crystal; symmetry; case; method; result
TaTiRu2Rh2Co2; Pmmm; +2.4% biaxial strain in the (001) plane, other dimensions held; PET-OMAD-S (machine-learned potential); "energy relative to the unstrained cell 24.82 meV/atom; mean in-plane stress, positive in tension 11.97 GPa"
monoclinic H8 Li3 N4 Na1; C2; at p = 4.5 GPa; r2SCAN meta-GGA; lowest optical phonon at the zone centre (negative if imaginary) 95.59 cm⁻¹